First-principles data

crystal & symmetry & system & functional & distance from nitrogen to the furthest atom in its first coordination sphere [Å] & ⟨ε⊥⟩ [%] \\
\hline
Ti2Nb2CN3 & Cmmm, No. 65 & uniaxial strain ∥ [001]: -0.75% & PBEsol & 2.230 & 0.223 \\
NbTa2N3 & Imm2, No. 44 & uniaxial strain ∥ [010]: -2.25% & PBEsol & 2.210 & 0.427 \\